r²SCAN gives PbAc3Ga5O14 (P321) a Pb root mean square displacement (1D RMSD) at 0 K of 0.029 Å, a Ga root mean square displacement (1D RMSD) at 0 K of 0.038 Å, an Ac root mean square displacement (1D RMSD) at 0 K of 0.031 Å and an O root mean square displacement (1D RMSD) at 0 K of 0.060 Å.